Computed values

compound	symmetry	theory	remark	result
KY2MnO5 (potassium yttrium manganese oxide)	Immm	r2SCAN	-	mean field temperature 363 K; Curie Weiss temperature -340 K; magnon bandwidth 49 meV; fastest magnon speed 26 km/s
CuTaO3F	P-1	r2SCAN+U	-	mean field temperature 26 K; Curie Weiss temperature 12 K; magnon bandwidth 23 meV; fastest magnon speed 3.7 km/s; slowest magnon speed 0.21 km/s
CuInCr4S8	F-43m	r2SCAN	-	mean field temperature 120 K; Curie Weiss temperature 48 K; magnon bandwidth 30 meV; fastest magnon speed 4.7 km/s
Rb2Co2PdS4 (rubidium cobalt palladium sulfide)	C2/m	r2SCAN	-	mean field temperature 151 K; Curie Weiss temperature 147 K; magnon bandwidth 147 meV; fastest magnon speed 4.0 km/s
CrVO4-type TiPO4	Cmcm	r2SCAN+U	-	mean field temperature 105 K; Curie Weiss temperature -105 K; magnon bandwidth 55 meV; fastest magnon speed 26 km/s
SrFeCoSi2 (strontium iron cobalt silicide)	I-4m2	r2SCAN	-	mean field temperature 436 K; Curie Weiss temperature -783 K
Cu2(SeO3)2·H2O	P2_1/c	r2SCAN+U	Some of its fitted couplings may be false, so none of these values can be relied on	mean field temperature 16 K; Curie Weiss temperature -3.4 K
ZnNiFe4O8 (zinc nickel iron oxide)	R3m	r2SCAN	-	mean field temperature 739 K; Curie Weiss temperature -720 K; magnon bandwidth 161 meV
intermetallic Cr5Al8	R3m	r2SCAN	-	mean field temperature 1590 K; Curie Weiss temperature -1610 K; magnon bandwidth 398 meV
AgScF5 (silver scandium fluoride)	Immm	r2SCAN	-	mean field temperature 50 K; Curie Weiss temperature -50 K; magnon bandwidth 26 meV; fastest magnon speed 22 km/s; slowest magnon speed 2.6 km/s
FrVBr3 (francium vanadium bromide)	P6_3/mmc	r2SCAN+U+rVV10	-	mean field temperature 363 K; Curie Weiss temperature -379 K
Ag3RuI2F6	C2/m	r2SCAN	-	mean field temperature 11 K; Curie Weiss temperature -17 K; magnon bandwidth 2.5 meV; fastest magnon speed 2.2 km/s